First-principles data

the reaction SiBrCl* → SiBr* + Cl* on Si-terminated HfSi(210) (axes b < c < a); rev-vdW-DF2; Cl–Si distance in the transition state, breaking bond 2.94 Å; abs(ν_imag) at the TS, rigid slab 68 cm-1; q_Bader(ads) at the TS -0.90 e; E_ZPE(TS) − E_ZPE(IS) -0.01 eV
reaction cyclo[CH(SiCl)CHCHCHCH]* → cyclo[CH(Si)CHCHCHCH]* + Cl* on Ni/Si-terminated NiSi(010) (axes b < a < c); rev-vdW-DF2; Cl–Si distance in the transition state, breaking bond 2.49 Å; abs(ν_imag) at the TS, rigid slab 111 cm-1; q_Bader(ads) at the TS -1.41 e; E_ZPE(TS) − E_ZPE(IS) -0.03 eV
the reaction SiBr2Cl* → SiBr2* + Cl* on Si-terminated tetragonal WSi2(112); rev-vdW-DF2; Cl–Si distance in the transition state, breaking bond 2.54 Å; abs(ν_imag) at the TS, rigid slab 6 cm-1; q_Bader(ads) at the TS -0.64 e; E_ZPE(TS) − E_ZPE(IS) -0.02 eV
SiBrCl3* dissociation into SiBrCl2* and Cl* on the Si-terminated C49-TiSi2(021) surface (a < c < b); rev-vdW-DF2; Cl–Si distance in the transition state, breaking bond 2.28 Å; abs(ν_imag) at the TS, rigid slab 76 cm-1; q_Bader(ads) at the TS -0.39 e; E_ZPE(TS) − E_ZPE(IS) -0.03 eV